Calculated properties

Sr2Ru4Si3Ge (Amm2) by r²SCAN => d<sub>max</sub> from Ru to its first coordination shell 2.443 Å